Simulation summary

Compound	Case	Theory	Remark	Log10 of the net rate per site in s⁻¹, ignoring competing reactions (150 °C)	Log10 of the net rate per site in s⁻¹, ignoring competing reactions (250 °C)	Log10 of the net rate per site in s⁻¹, ignoring competing reactions (350 °C)
a-SiO2 (4.1 OH/nm²)	reaction Ru(chd)(CO)3 → Ru(chd)(CO)2* + CO (Ru(chd)(CO)3 = tricarbonyl(1,3-cyclohexadiene)ruthenium) at a full inhibitor layer of trimethoxy(propyl)silane (bound by Si(nPr)(OMe)3 + H* → SiC5H13O2* + CH4O; 2.8 per nm²), less one molecule per cell,, at a gas pressure of 10 Pa, in a 1.45 nm² simulation cell	transition-state theory on HSE06-D3(BJ)//r2SCAN+rVV10	not checked against measurements; an unconfirmed saddle; one patch of a glass that a learned potential made; the separated products may be too high; the slab has a lower form; with estimated vibrations	-13.9	-11.5	-9.9